{"compound": "(100)-oriented rock-salt magnesium oxide surface", "method": "DFT (r2SCAN)", "valence band maximum below the vacuum level [eV]": 5.4, "experiment": "ionisation energy = 6.7 eV (rock-salt, (100) face)"}
{"compound": "Rb3AsS4 (rubidium tetrathioarsenate)", "space_group": "#217", "system": "(110) slab", "method": "DFT (r2SCAN)", "valence band maximum below the vacuum level [eV]": 3.8}
{"compound": "ZnBeTe2", "space_group": "P-4m2", "system": "(112) surface", "method": "r²SCAN+rVV10", "valence band maximum below the vacuum level [eV]": 5.5}
{"compound": "(001)-oriented NaLiS surface", "space_group": "#129", "method": "DFT (r2SCAN)", "valence band maximum below the vacuum level [eV]": 3.8}
{"compound": "SrSiO3", "space_group": "Pm-3m", "system": "(211) surface", "method": "DFT (r2SCAN)", "valence band maximum below the vacuum level [eV]": 6.0}
{"compound": "Ca5MnO6", "space_group": "C2/m", "system": "(51-1) surface", "method": "DFT (r2SCAN)", "valence band maximum below the vacuum level [eV]": 2.9}
{"compound": "(010)-oriented KNaSe3 surface", "space_group": "#36", "method": "DFT (r2SCAN)", "valence band maximum below the vacuum level [eV]": 3.6}
{"compound": "(100)-oriented AgAlGeTe4 surface", "space_group": "#82", "method": "DFT (r2SCAN)", "valence band maximum below the vacuum level [eV]": 4.9}
{"compound": "(001)-oriented RbHSeO3 surface", "space_group": "#2", "method": "DFT (r2SCAN)", "valence band maximum below the vacuum level [eV]": 5.6}
{"compound": "(001)-oriented HoTiO3Cl surface", "space_group": "#12", "method": "r²SCAN+rVV10", "remark": "4f levels left out", "valence band maximum below the vacuum level [eV]": 7.8}
{"compound": "Sb6O13", "space_group": "Imm2", "system": "(110) surface", "method": "r²SCAN+rVV10", "valence band maximum below the vacuum level [eV]": 7.0}
{"compound": "(100)-oriented Cu2CdGeTe2Se2 surface", "space_group": "#5", "method": "DFT (r2SCAN)", "valence band maximum below the vacuum level [eV]": 4.9}
{"compound": "(100)-oriented SnAsSe surface", "space_group": "#12", "method": "r²SCAN+rVV10", "valence band maximum below the vacuum level [eV]": 5.1}
{"compound": "(010)-oriented AgAlTeSe surface", "space_group": "#9", "method": "DFT (r2SCAN)", "valence band maximum below the vacuum level [eV]": 5.7}
{"compound": "(110)-oriented half-Heusler TiRhSb surface", "space_group": "#216", "method": "DFT (r2SCAN)", "valence band maximum below the vacuum level [eV]": 4.3}
{"compound": "(110)-oriented trirutile magnesium antimonate surface", "method": "DFT (r2SCAN)", "valence band maximum below the vacuum level [eV]": 7.7}
{"compound": "Ba2CaWO6 (barium calcium tungstate)", "space_group": "#87", "system": "(100) slab", "method": "DFT (r2SCAN)", "valence band maximum below the vacuum level [eV]": 5.3}
{"compound": "(001)-oriented KSbS2 surface", "space_group": "#15", "method": "r²SCAN+rVV10", "valence band maximum below the vacuum level [eV]": 4.9}
{"compound": "(42-1)-oriented Gd2MoO6 surface", "space_group": "#15", "method": "DFT (r2SCAN)", "valence band maximum below the vacuum level [eV]": 6.3}
{"compound": "(001)-oriented Pb2TiO(SeO3)2ClF surface", "space_group": "#4", "method": "r²SCAN+rVV10", "valence band maximum below the vacuum level [eV]": 5.8}
{"compound": "(102)-oriented ordered MgSn0.5Si0.5N2 surface", "space_group": "#121", "method": "r²SCAN+rVV10", "valence band maximum below the vacuum level [eV]": 5.1}
{"compound": "(110)-oriented SiPN3 surface", "space_group": "#31", "method": "r²SCAN+rVV10", "valence band maximum below the vacuum level [eV]": 7.1}
{"compound": "NiSO4 (nickel sulfate)", "space_group": "#63", "system": "(112) slab", "method": "r²SCAN+U", "valence band maximum below the vacuum level [eV]": 7.9}
{"compound": "KGe2N3", "space_group": "Cmc21", "system": "(110) surface", "method": "r²SCAN+rVV10", "valence band maximum below the vacuum level [eV]": 3.9}